{"compound": "Mg4Cu5Zn", "space_group": "P4/mmm", "method": "DFT (r2SCAN)", "Cu 3d electron count per atom (filled states)": 9.9, "centroid of the occupied Cu 3d PDOS (E_F = 0) [eV]": -3.23, "Zn 3d electron count per atom (filled states)": 10, "centroid of the occupied Zn 3d PDOS (E_F = 0) [eV]": -7.64}
{"compound": "PaGeO4Cl", "space_group": "C2/m", "method": "DFT (r2SCAN)", "Pa 6d electron count per atom (filled states)": 1.6, "Pa 6d-band center vs. VBM (occupied states) [eV]": -3.31, "Pa 5f electron count per atom (filled states)": 1.4, "Pa 5f-band center vs. VBM (occupied states) [eV]": -2.09, "Ge 4s electron count per atom (filled states)": 0.6, "Ge 4s-band center vs. VBM (occupied states) [eV]": -8.01}
{"compound": "YAl2Ge2", "space_group": "P-3m1", "method": "DFT (r2SCAN)", "Y 4d electron count per atom (filled states)": 2.1, "centroid of the occupied Y 4d PDOS (E_F = 0) [eV]": -3.09, "Al 3p electron count per atom (filled states)": 1.8, "centroid of the occupied Al 3p PDOS (E_F = 0) [eV]": -5.27, "Ge 4s electron count per atom (filled states)": 1.2, "centroid of the occupied Ge 4s PDOS (E_F = 0) [eV]": -9.69}
{"compound": "SrAl2TeO6", "space_group": "C2/c", "method": "DFT (r2SCAN)", "Al 3p electron count per atom (filled states)": 0.7, "Al 3p-band center vs. VBM (occupied states) [eV]": -3.75, "Te 5s electron count per atom (filled states)": 1.4, "Te 5s-band center vs. VBM (occupied states) [eV]": -8.24, "Te 5p electron count per atom (filled states)": 1.8, "Te 5p-band center vs. VBM (occupied states) [eV]": -4.81}
{"compound": "Cr2Pt6B", "space_group": "Fm-3m", "method": "DFT (r2SCAN)", "Cr 3d electron count per atom (filled states)": 4.8, "centroid of the occupied Cr 3d PDOS (E_F = 0) [eV]": -1.71, "Pt 5d electron count per atom (filled states)": 9.0, "centroid of the occupied Pt 5d PDOS (E_F = 0) [eV]": -3.55, "B 2p electron count per atom (filled states)": 2.6, "centroid of the occupied B 2p PDOS (E_F = 0) [eV]": -6.06}
{"compound": "Hf2CuGa2", "space_group": "C2/m", "method": "DFT (r2SCAN)", "Ga 4p electron count per atom (filled states)": 2.6, "centroid of the occupied Ga 4p PDOS (E_F = 0) [eV]": -2.90}
{"compound": "LiMnCrO4", "space_group": "Imma", "method": "r2SCAN+U", "Mn 3d electron count per atom (filled states)": 4.8, "Mn 3d-band center vs. VBM (occupied states) [eV]": -4.70, "Cr 3d electron count per atom (filled states)": 4.1, "Cr 3d-band center vs. VBM (occupied states) [eV]": -2.14, "O 2p electron count per atom (filled states)": 5.0, "O 2p-band center vs. VBM (occupied states) [eV]": -3.62}
{"compound": "Fe3Ge2", "space_group": "R-3m", "method": "DFT (r2SCAN)", "Fe 3d electron count per atom (filled states)": 6.8, "centroid of the occupied Fe 3d PDOS (E_F = 0) [eV]": -2.78, "Ge 4s electron count per atom (filled states)": 1.5, "centroid of the occupied Ge 4s PDOS (E_F = 0) [eV]": -9.32, "Ge 4p electron count per atom (filled states)": 3.0, "centroid of the occupied Ge 4p PDOS (E_F = 0) [eV]": -3.92}